Computed values

BaAg4Al (space group P-6m2); r²SCAN; absolute value of eQV_zz/h at the aluminum nucleus: 2.93 MHz; highest Al NQR frequency: 0.880 MHz